DFT results

compound & system & theory & theoretical energy gap (at the transition state) [eV] \\
\hline
La-doped wurtzite Al$_{0.67}$Sc$_{0.33}$N with La on 8.33% of cation sites & (0001) epitaxial film, +1% biaxial strain, alloy modeled by one Al$_{28}$Sc$_{16}$La$_{4}$N$_{48}$ SQS, polarization reversal of 48 formula units along the lowest path found without constraints & HSE06 on r2SCAN+rVV10 geometries & 3.51 \\